Simulation summary

Pd-Au-Zn compound Pd₂Au₂Zn₃ (C2/m); r2SCAN meta-GGA; elastic constant (C11): 171 GPa; elastic constant (C12): 124 GPa; elastic constant (C13): 87.4 GPa; elastic constant (C22): 176 GPa; elastic constant (C23): 124 GPa; elastic constant (C33): 193 GPa
Ca4 Ge1 N4 (P1̄); r2SCAN meta-GGA; elastic constant (C11): 169 GPa; elastic constant (C12): 65.7 GPa; elastic constant (C13): 55.8 GPa; elastic constant (C22): 186 GPa; elastic constant (C23): 73.0 GPa; elastic constant (C33): 139 GPa
RbSb2O4(PO4) (C2/c); r2SCAN meta-GGA; elastic constant (C11): 122 GPa; elastic constant (C12): 54.0 GPa; elastic constant (C13): 50.6 GPa; elastic constant (C22): 206 GPa; elastic constant (C23): 65.6 GPa; elastic constant (C33): 186 GPa
CaY2AlO (P4/mmm); r2SCAN meta-GGA; elastic constant (C11): 159 GPa; elastic constant (C12): 49.8 GPa; elastic constant (C13): 38.0 GPa; elastic constant (C33): 139 GPa; elastic constant (C44): 59.3 GPa; elastic constant (C66): 58.8 GPa
tantalum selenide TaSe₂ (P6̄m2); r2SCAN+rVV10; elastic constant (C11): 166 GPa; elastic constant (C12): 52.0 GPa; elastic constant (C13): 9.5 GPa; elastic constant (C33): 45.6 GPa; elastic constant (C44): 11.4 GPa
Co1 Cr2 Ge1 O6 (R3); r2SCAN+U; elastic constant (C15): 3.8 GPa
Mn-Pd-Au compound MnPdAu₄ (C2/m); r2SCAN meta-GGA (remark: elastically unstable); elastic constant (C11): 205 GPa; elastic constant (C12): 131 GPa; elastic constant (C13): 138 GPa; elastic constant (C22): 213 GPa; elastic constant (C23): 62.5 GPa; elastic constant (C33): 225 GPa
Bi1 O6 Pd1 Sb1 (P3̄1c); r2SCAN meta-GGA; elastic constant (C11): 273 GPa; elastic constant (C12): 132 GPa; elastic constant (C13): 109 GPa; elastic constant (C33): 169 GPa; elastic constant (C44): 75.1 GPa; elastic constant (C15): 15.9 GPa
Ca3 La2 O12 Sb2 Sr1 (P1); r2SCAN meta-GGA; elastic constant (C45): -2.3 GPa; elastic constant (C46): -5.2 GPa; elastic constant (C56): 1.4 GPa
barium chromium oxide Ba₂CrO₅ (C2/m); r2SCAN meta-GGA (remark: elastically unstable); elastic constant (C44): -2.1 GPa; elastic constant (C55): 21.4 GPa; elastic constant (C66): 17.8 GPa; elastic constant (C15): 5.6 GPa; elastic constant (C25): 2.6 GPa; elastic constant (C35): -12.6 GPa
Fe1 P1 Se1 (P2₁/c); r2SCAN meta-GGA; elastic constant (C11): 327 GPa; elastic constant (C12): 55.7 GPa; elastic constant (C13): 54.5 GPa; elastic constant (C22): 382 GPa; elastic constant (C23): 43.4 GPa; elastic constant (C33): 340 GPa
As1 H1 Mn2 O5 (Pnnm); r2SCAN+U; elastic constant (C11): 77.7 GPa; elastic constant (C12): 54.5 GPa; elastic constant (C13): 57.8 GPa; elastic constant (C22): 151 GPa; elastic constant (C23): 61.1 GPa; elastic constant (C33): 129 GPa
O7 Si2 V1 Zr1 (C2); r2SCAN+U; elastic constant (C46): 19.7 GPa
yttrium cobalt palladium oxide Y₂CoPdO₆ (P2₁/c); r2SCAN+U; elastic constant (C44): 94.6 GPa; elastic constant (C55): 58.9 GPa; elastic constant (C66): 70.7 GPa; elastic constant (C15): 6.2 GPa; elastic constant (C25): 2.9 GPa; elastic constant (C35): -8.1 GPa
MgRh3Sn2 (Cmmm); r2SCAN meta-GGA; elastic constant (C44): 74.0 GPa; elastic constant (C55): 74.1 GPa; elastic constant (C66): 100 GPa
Ag-Au compound AgAu₆ (R3̄); r2SCAN meta-GGA (remark: elastically unstable); elastic constant (C11): 191 GPa; elastic constant (C12): 121 GPa; elastic constant (C13): 100 GPa; elastic constant (C33): 230 GPa; elastic constant (C44): 13.4 GPa; elastic constant (C14): 14.7 GPa
Cd2 O7 P2 (P1̄); r2SCAN meta-GGA; elastic constant (C44): 38.2 GPa; elastic constant (C55): 27.6 GPa; elastic constant (C66): 33.1 GPa; elastic constant (C14): -4.2 GPa; elastic constant (C15): 4.9 GPa; elastic constant (C16): -2.8 GPa
Ca1 Fe1 O8 P2 Sr1 (P1̄); r2SCAN+U; elastic constant (C45): -1.8 GPa; elastic constant (C46): -0.5 GPa; elastic constant (C56): 5.2 GPa
barium niobium vanadium oxide Ba₃NbV₂O₉ (Cm); r2SCAN+U; elastic constant (C46): -9.7 GPa
nickel manganese oxide NiMn₂O₆ (C2/m); r2SCAN+U+rVV10; elastic constant (C11): 373 GPa; elastic constant (C12): 74.6 GPa; elastic constant (C13): 21.9 GPa; elastic constant (C22): 373 GPa; elastic constant (C23): 21.7 GPa; elastic constant (C33): 47.5 GPa
strontium yttrium vanadium oxide Sr₂YVO₆ (C2/m); r2SCAN meta-GGA; elastic constant (C44): 37.4 GPa; elastic constant (C55): 86.2 GPa; elastic constant (C66): 36.2 GPa; elastic constant (C15): 11.0 GPa; elastic constant (C25): -14.8 GPa; elastic constant (C35): -19.8 GPa
SrYCu2O5 (P4/mmm); r2SCAN meta-GGA; elastic constant (C11): 284 GPa; elastic constant (C12): 182 GPa; elastic constant (C13): 64.7 GPa; elastic constant (C33): 203 GPa; elastic constant (C44): 43.4 GPa; elastic constant (C66): 120 GPa
Ba2In3Sn (Cm); r2SCAN meta-GGA; elastic constant (C46): 0.4 GPa
Tutton salt Tl₂Mn(SO₄)₂·6H₂O; r2SCAN+U+rVV10; elastic constant (C11): 39.1 GPa; elastic constant (C12): 24.2 GPa; elastic constant (C13): 27.1 GPa; elastic constant (C22): 51.1 GPa; elastic constant (C23): 18.4 GPa; elastic constant (C33): 49.0 GPa